Calculated properties

Crystal & Space group & System & Theory & Remark & Result \\
\hline
aluminum nitride & - & B$_\text{Al}$–Ge$_\text{Al}$ complex, defect charge 0, electron spin 1/2, point symmetry ~C1 & r²SCAN on HSE06 geometries & this charge is never the stable one & net spin magnetization summed over all Al sites 0.13 electrons; net spin magnetization summed over all B sites 0.02 electrons; net spin magnetization summed over all Ge sites 0.29 electrons; net spin magnetization summed over all N sites 0.56 electrons \\
α-alumina & #167 & F$_\text{O}$–Mg$_\text{Al}$ complex, defect charge +1, electron spin 1/2, point symmetry ~C1 & DD-PBE0 on HSE06 geometries & HSE06, which gave the structure, may spread the hole too far & net spin magnetization summed over all Al sites -0.02 electrons; net spin magnetization summed over all F sites 0.00 electrons; net spin magnetization summed over all Mg sites 0.01 electrons; net spin magnetization summed over all O sites 1.01 electrons \\